Calculated properties

rammelsbergite (NiAs₂) [#58], +3.6% strain along the [010] axis, no transverse cell relaxation
functional: DFT (LDA)
mean density of states in a window of roughly ±0.2 eV centred on EF: 0.426 states/eV per atom

InCuAgIr [#47], -2.25% (001) biaxial strain, out-of-plane dimension fixed
functional: vdW-DF-C09
mean density of states in a window of roughly ±0.2 eV centred on EF: 0.252 states/eV per atom
⟨vF⟩: 7.206 10⁵ m/s
strain energy per atom: 20.98 meV/atom
average in-plane stress (σxx + σyy)/2 (tensile > 0): -10.26 GPa

NbN [#186]
functional: WC
mean density of states in a window of roughly ±0.2 eV centred on EF: 0.300 states/eV per atom
⟨vF⟩: 3.257 10⁵ m/s

MoZrN₂ [#166], constrained to the TiMoN₂ lattice
functional: DFT-PBE
mean density of states in a window of roughly ±0.2 eV centred on EF: 0.427 states/eV per atom
⟨vF⟩: 6.321 10⁵ m/s

Fe₂O₃ [#167], uniaxial strain ∥ [11̄00]: +1%
functional: DFT-PBE
mean density of states in a window of roughly ±0.2 eV centred on EF: 0.729 states/eV per atom
degree of spin polarisation around EF: -98.35 %
largest atomic spin magnetic moment: 0.863 μ_B
strain energy per atom: -0.453 meV/atom
uniaxial stress (+ tensile, − compressive): 0.613 GPa
experiment: unstrained Fe2O3 (α, corundum, R-3c): ordered moment 5 μB (for Fe)

Ta₆GeSi [#200], under biaxial strain of +1% in the (110) plane
functional: DFT-PBEsol
mean density of states in a window of roughly ±0.2 eV centred on EF: 1.033 states/eV per atom
strain energy per atom: 2.747 meV/atom
average in-plane stress (σxx + σyy)/2 (tensile > 0): 2.865 GPa

Mo₂W [#69], [100]–[001] shear strain: +3.6%
functional: TPSS
mean density of states in a window of roughly ±0.2 eV centred on EF: 0.559 states/eV per atom
⟨vF⟩: 7.333 10⁵ m/s

TiTa₂N₃ [#174], constrained to the Ta₂VN₃ lattice
functional: DFT-PBE
mean density of states in a window of roughly ±0.2 eV centred on EF: 0.244 states/eV per atom

SiGe [P63/mmc]
functional: DFT-r2SCAN
remark: doubtful
mean density of states in a window of roughly ±0.2 eV centred on EF: 0.315 states/eV per atom

CuPdLa₂Sb₄ [#115], under biaxial strain of -1.5% in the (001) plane
functional: DFT-PBEsol
mean density of states in a window of roughly ±0.2 eV centred on EF: 0.455 states/eV per atom
strain energy per atom: 3.300 meV/atom
average in-plane stress (σxx + σyy)/2 (tensile > 0): -1.501 GPa

WTaSSe₃ [#156], under biaxial strain of -1.2% in the (112̄0) plane
functional: r2SCAN+rVV10
mean density of states in a window of roughly ±0.2 eV centred on EF: 0.406 states/eV per atom

PtFe [#187]
functional: revTPSS
mean density of states in a window of roughly ±0.2 eV centred on EF: 0.886 states/eV per atom
⟨vF⟩: 3.692 10⁵ m/s
degree of spin polarisation around EF: -58.35 %
largest atomic spin magnetic moment: 2.918 μ_B
experiment: PtFe (chemically ordered): ordered moment 2.8 μB (for Fe, neutron diffraction)